DFT results

Calculations on monoclinic Al6AgCuTi4 (C2/m) with DFT (LDA) yield a volume of 14.9 Å³ per atom.
With DFT-PBEsol, we obtain for orthorhombic CaSeO4 (Pmn21) a bulk modulus of 35 GPa.
With DFT (LDA), we obtain for cubic CuWTa2 (Fm-3m) a density of states within about 0.2 eV of the Fermi level of 0.849 states/eV per atom and a mean Fermi velocity of 3.515 10⁵ m/s.
With DFT (LDA), we obtain for cubic TlLi2As (Fm-3m) an energy of formation of -0.45 eV per atom.